{"compound": "tetragonal KP2Rh2", "space_group": "I4/mmm, tetragonal", "method": "r2SCAN", "net magnetization [Bohr magnetons per atom]": 0.0}
{"compound": "orthorhombic CaCuMnO4", "space_group": "Pmc2_1, orthorhombic", "method": "r²SCAN+U", "net magnetization [Bohr magnetons per atom]": 0.3}
{"compound": "monoclinic ClN47W24(001) slab", "space_group": "C2, monoclinic", "method": "r2SCAN", "surface energy per unit area [J/m²]": 1.3}
{"compound": "AlTaO4", "space_group": "P-421m", "method": "HSE06", "calculated E_g [eV]": 4.4}
{"compound": "trigonal GaMo3Se3", "space_group": "P-3, trigonal", "method": "r2SCAN", "incompressibility [GPa]": 36}
{"compound": "tetragonal Pd2ScZr2", "space_group": "I4/mmm, tetragonal", "method": "r2SCAN", "average surface energy of the equilibrium crystal shape [J/m²]": 1.53, "ECS flatness": 1.04, "Wulff shape elongation": 1, "Wadell sphericity of the Wulff polyhedron": 0.93, "E_form (5 nm NP) [eV/atom]": -0.414}
{"compound": "monoclinic Ag2Ho4O7", "space_group": "C2/m, monoclinic", "method": "r2SCAN", "mass density [g/cm^3]": 8.07}
{"compound": "hexagonal Nd2O9Si3", "space_group": "P6_3/mcm, hexagonal", "method": "r2SCAN", "remark": "4f moments left out", "net magnetization [Bohr magnetons per atom]": 0.0}
{"compound": "monoclinic O16TcTi7(100) slab", "space_group": "P2_1/m, monoclinic", "system": "on: cation", "method": "r2SCAN", "E_ads (H2O, metal/metalloid ion site) [eV]": -0.77, "E_ads (NH3, metal/metalloid ion site) [eV]": -1.00, "cation-site adsorption energy of H2O relative to that of NH3 [eV]": 0.23}
{"compound": "orthorhombic hafnia", "space_group": "Pca2_1, orthorhombic", "system": "ion: Cu, by: interstitial, directions: 1", "method": "a search for hops corrected in HSE06 (with a learned potential, which alone relaxed some or all structures)", "HSE06 migration barrier of interstitial Cu along the lowest-energy path [eV]": 1.19}
{"compound": "Ni2In-type AlZr2", "system": "O_i", "method": "r2SCAN", "remark": "in a cell of 18 atoms", "O binding energy (one added atom) [eV]": 4.55, "volume change on inserting one O atom [Å³]": 3.0}
{"compound": "orthorhombic BeGaMg(301) slab", "space_group": "Pnma, orthorhombic", "method": "r2SCAN", "surface energy per unit area [J/m²]": 1.0}
{"compound": "monoclinic O54Pb17PtTi12Zr6", "space_group": "Pm, monoclinic", "method": "r2SCAN", "net magnetization [Bohr magnetons per atom]": 0.0}
{"compound": "tetragonal Ba2HfNb4O9", "space_group": "P4/mmm, tetragonal", "method": "r2SCAN", "mass density [g/cm^3]": 7.40, "decomposition energy (negative if stable) [meV atom⁻¹]": 1, "E_coh per atom [eV/atom]": 6.83, "total DOS at the Fermi energy [per eV per atom]": 0.16}
{"compound": "cubic K3O12P3Yb2", "space_group": "Ia-3d, cubic", "method": "r2SCAN", "calculated E_g [eV]": 0.9}
{"compound": "orthorhombic AsCo3Ga2Ta2W(100) slab", "space_group": "C222, orthorhombic", "system": "spin polarisation off", "method": "r2SCAN", "surface energy per unit area [J/m²]": 2.8}
{"compound": "monoclinic Cu3LiS7Si2Zn(041) slab", "space_group": "Cc, monoclinic", "method": "r2SCAN", "remark": "may be polar", "surface energy per unit area [J/m²]": 0.6}
{"compound": "tetragonal GeTi3", "space_group": "P4_2/n, tetragonal", "method": "r2SCAN", "G-modulus [GPa]": 69, "Young's modulus (Y) [GPa]": 174}
{"compound": "monoclinic C15CaSrTh2Y8", "space_group": "P2/m, monoclinic", "method": "PBEsol", "G-modulus [GPa]": 49, "Young's modulus (Y) [GPa]": 125}
{"compound": "cubic Ba3Bi4K5O24Zr4", "space_group": "P-43m, cubic", "method": "r2SCAN", "incompressibility [GPa]": 144}
{"compound": "PdPtTi4Sn14O40", "space_group": "P-1", "method": "r²SCANh", "heat of formation [eV/atom]": -2.0}
{"compound": "hexagonal Rb2Sc6Te9", "space_group": "P-62m, hexagonal", "method": "r²SCAN+rVV10", "heat of formation [eV/atom]": -1.4}
{"compound": "TiNiPd2", "space_group": "P63/mmc", "method": "r2SCAN", "mass density [g/cm^3]": 9.65, "decomposition energy (negative if stable) [meV atom⁻¹]": 42, "E_coh per atom [eV/atom]": 4.94, "total DOS at the Fermi energy [per eV per atom]": 0.37}
{"compound": "hexagonal Ru3W(0001) slab", "space_group": "P6_3/mmc, hexagonal", "method": "r2SCAN", "remark": "on (0001), with the saddle 0.06 eV below the gas", "energy barrier for dissociating gaseous H2O on the surface (r²SCAN) [eV]": 0.00}
{"compound": "Ga3P6N13", "space_group": "R3m", "method": "r2SCAN", "V/N [Å3/atom]": 11}
{"compound": "LiGaGeSe4", "space_group": "I-4", "method": "r²SCAN+rVV10", "mass density [g/cm^3]": 4.45, "E_coh per atom [eV/atom]": 3.51}
{"compound": "CsCe12O24", "space_group": "R-3", "method": "r2SCAN", "remark": "the magnetic order is undecided", "net magnetization [Bohr magnetons per atom]": 0.0}
{"compound": "orthorhombic LaNiZn(101) slab", "space_group": "Pnma, orthorhombic", "method": "RPBE", "remark": "on (101), next to La, Ni and Zn", "E_a(N2(g) dissociative adsorption, RPBE) [eV]": 0.12, "activation barrier E_a for N2(ads) dissociation calculated with the RPBE functional [eV]": 0.63, "transition-state energy E_TS for dissociative adsorption of N2 with the RPBE functional [eV]": 0.12, "RPBE dissociative adsorption energy of N2 (adjacent fragments) [eV]": -1.69}
{"compound": "triclinic AsS7", "space_group": "P1, triclinic", "method": "r²SCAN+rVV10", "net magnetization [Bohr magnetons per atom]": 0.0}
{"compound": "hexagonal dysprosium orthogallate", "space_group": "P6_3cm, hexagonal", "method": "r2SCAN", "mass density [g/cm^3]": 7.59, "decomposition energy (negative if stable) [meV atom⁻¹]": 39}
{"compound": "orthorhombic CoCu2Ge", "space_group": "Pmmn, orthorhombic", "method": "r2SCAN", "mass density [g/cm^3]": 8.96, "decomposition energy (negative if stable) [meV atom⁻¹]": 141, "E_coh per atom [eV/atom]": 4.01, "total DOS at the Fermi energy [per eV per atom]": 0.35}
{"compound": "rhombohedral HgK3Pd8", "space_group": "R-3m, rhombohedral", "method": "r2SCAN", "remark": "the magnetic order is undecided", "maximum on-site magnetic moment [Bohr magnetons]": 0.19, "volume magnetization μ_0M [T]": 0.04, "abs(P(E_F)) [%]": 15, "min(E_non-FM) − E_FM [meV per magnetic atom]": 0.2}